Computed values

Bi4CoP4Rh3 (P1) / PBEsol+DMFT / long-time d-shell moment in the paramagnet (maximum over sites) 0.057 μ_B / maximum equal-time d-shell moment 1.378 μ_B / quasiparticle mass enhancement 1.070
Al2C2NbZr3 (P3m1) / PBEsol+DMFT / long-time d-shell moment in the paramagnet (maximum over sites) 0.059 μ_B / maximum equal-time d-shell moment 1.696 μ_B / quasiparticle mass enhancement 1.028
SrCaPd2O6 (Amm2), -2.4% uniaxial strain along [010], other dimensions held / PBEsol+DMFT / long-time d-shell moment in the paramagnet (maximum over sites) 0.000 μ_B / maximum equal-time d-shell moment 1.113 μ_B
Co8Pt (I4/mmm), uniaxially strained by -0.5% along [110] / PBEsol+DMFT / long-time d-shell moment in the paramagnet (maximum over sites) 0.747 μ_B / maximum equal-time d-shell moment 1.619 μ_B / quasiparticle mass enhancement 2.159
CoFeGa (P3m1), constrained to the FeCoAl lattice / PBEsol+DMFT / long-time d-shell moment in the paramagnet (maximum over sites) 2.381 μ_B / maximum equal-time d-shell moment 2.639 μ_B
Au2Cr (I4/mmm) / PBEsol+DMFT / long-time d-shell moment in the paramagnet (maximum over sites) 4.259 μ_B / maximum equal-time d-shell moment 4.356 μ_B
NbWAu8 (P4/m) / PBEsol+DMFT / long-time d-shell moment in the paramagnet (maximum over sites) 0.582 μ_B / maximum equal-time d-shell moment 1.862 μ_B / quasiparticle mass enhancement 1.170
AuO2Rh (P63/mmc) / PBEsol+DMFT / long-time d-shell moment in the paramagnet (maximum over sites) 0.000 μ_B / maximum equal-time d-shell moment 1.009 μ_B
CrGaRh (P3m1) / PBEsol+DMFT / long-time d-shell moment in the paramagnet (maximum over sites) 3.803 μ_B / maximum equal-time d-shell moment 3.983 μ_B
AlAuTi2 (I4/mmm), constrained to the Hf2AuAl lattice / PBEsol+DMFT / long-time d-shell moment in the paramagnet (maximum over sites) 0.574 μ_B / maximum equal-time d-shell moment 1.731 μ_B / quasiparticle mass enhancement 1.626
S5Se3Sn2TiV (Pm) / PBEsol+DMFT / long-time d-shell moment in the paramagnet (maximum over sites) 1.195 μ_B / maximum equal-time d-shell moment 1.999 μ_B / quasiparticle mass enhancement 1.992
CrMg4STe4 (I-4) / PBEsol+DMFT / long-time d-shell moment in the paramagnet (maximum over sites) 4.102 μ_B / maximum equal-time d-shell moment 4.182 μ_B
Co6Cu5Ga (Cmmm) / PBEsol+DMFT / long-time d-shell moment in the paramagnet (maximum over sites) 1.047 μ_B / maximum equal-time d-shell moment 1.640 μ_B / quasiparticle mass enhancement 2.955
GeNiZr (P4/nmm) / PBEsol+DMFT / long-time d-shell moment in the paramagnet (maximum over sites) 0.116 μ_B / maximum equal-time d-shell moment 1.005 μ_B / quasiparticle mass enhancement 1.301
MgPdPt4Sb (P4/mmm), (001) in-plane biaxial strain of -0.75% / PBEsol+DMFT / long-time d-shell moment in the paramagnet (maximum over sites) 0.017 μ_B / maximum equal-time d-shell moment 0.656 μ_B / quasiparticle mass enhancement 1.006
Co2TiZn3 (Cmmm) / PBEsol+DMFT / long-time d-shell moment in the paramagnet (maximum over sites) 0.441 μ_B / maximum equal-time d-shell moment 1.687 μ_B / quasiparticle mass enhancement 1.742
GeNb6Sb (Pm-3) / PBEsol+DMFT / long-time d-shell moment in the paramagnet (maximum over sites) 0.129 μ_B / maximum equal-time d-shell moment 1.736 μ_B / quasiparticle mass enhancement 1.115
ZrCo6P4 (P-6m2), +2.4% biaxial strain in the (10-10) plane, other dimensions held / PBEsol+DMFT / long-time d-shell moment in the paramagnet (maximum over sites) 0.208 μ_B / maximum equal-time d-shell moment 1.400 μ_B / quasiparticle mass enhancement 1.425
CoLaZn3 (Pm-3m), at p = 15 GPa / PBEsol+DMFT / long-time d-shell moment in the paramagnet (maximum over sites) 0.219 μ_B / maximum equal-time d-shell moment 1.279 μ_B / quasiparticle mass enhancement 1.227
CCo3Rh (Pm-3m), constrained to the RhCo3N lattice / PBEsol+DMFT / long-time d-shell moment in the paramagnet (maximum over sites) 0.504 μ_B / maximum equal-time d-shell moment 1.552 μ_B / quasiparticle mass enhancement 1.832
tetragonal IrTi, uniaxially strained by -0.8% along [110] / PBEsol+DMFT / long-time d-shell moment in the paramagnet (maximum over sites) 0.151 μ_B / maximum equal-time d-shell moment 1.573 μ_B / quasiparticle mass enhancement 1.126
C12H20CoN2O12 (C2/m), at p = 2 GPa / PBEsol+DMFT / long-time d-shell moment in the paramagnet (maximum over sites) 2.864 μ_B / maximum equal-time d-shell moment 2.886 μ_B
FeGa2Ti2 (P4/mbm), +3% biaxial strain in (001), no Poisson relaxation / PBEsol+DMFT / long-time d-shell moment in the paramagnet (maximum over sites) 1.121 μ_B / maximum equal-time d-shell moment 2.114 μ_B / quasiparticle mass enhancement 2.273
Fe6IrV (P4/mmm) / PBEsol+DMFT / long-time d-shell moment in the paramagnet (maximum over sites) 1.979 μ_B / maximum equal-time d-shell moment 2.458 μ_B
Os4Rh5 (I4/mmm) / PBEsol+DMFT / long-time d-shell moment in the paramagnet (maximum over sites) 0.080 μ_B / maximum equal-time d-shell moment 1.287 μ_B / quasiparticle mass enhancement 1.093
Co2Ni3Pd2 (Imm2) / PBEsol+DMFT / long-time d-shell moment in the paramagnet (maximum over sites) 1.609 μ_B / maximum equal-time d-shell moment 1.876 μ_B / quasiparticle mass enhancement 3.950
MoAg2 (Immm) / PBEsol+DMFT / long-time d-shell moment in the paramagnet (maximum over sites) 0.941 μ_B / maximum equal-time d-shell moment 2.071 μ_B / quasiparticle mass enhancement 1.796
Nd2CuO4 (I4/mmm) / PBEsol+DMFT / long-time d-shell moment in the paramagnet (maximum over sites) 0.170 μ_B / maximum equal-time d-shell moment 0.763 μ_B / quasiparticle mass enhancement 1.661
O3PbV (P4/mmm) / PBEsol+DMFT / long-time d-shell moment in the paramagnet (maximum over sites) 0.428 μ_B / maximum equal-time d-shell moment 1.587 μ_B / quasiparticle mass enhancement 1.650
As2CuMnY (I-4m2), constrained to the YMnCuP2 lattice / PBEsol+DMFT / long-time d-shell moment in the paramagnet (maximum over sites) 1.746 μ_B / maximum equal-time d-shell moment 2.394 μ_B
Al2IrMn2PtRh2 (P-4m2), P-4m2 ordered phase, 100% dissimilar pairs / PBEsol+DMFT / long-time d-shell moment in the paramagnet (maximum over sites) 3.907 μ_B / maximum equal-time d-shell moment 4.018 μ_B
Mg6PtRh2 (P-3m1) / PBEsol+DMFT / long-time d-shell moment in the paramagnet (maximum over sites) 0.016 μ_B / maximum equal-time d-shell moment 0.940 μ_B / quasiparticle mass enhancement 1.035